Formula, Symmetry, Theory, Number of 5d electrons per lanthanum atom in filled states, La 5d-band center vs. E_F (occupied states) [eV], Number of 4f electrons per lanthanum atom in filled states, La 4f-band center vs. E_F (occupied states) [eV], Number of 5d electrons per gold atom in filled states, Au 5d-band center vs. E_F (occupied states) [eV]
AlAuLa2, P4/mmm, DFT (r2SCAN), 2.2, -2.11, 0.2, -1.52, 9.6, -4.84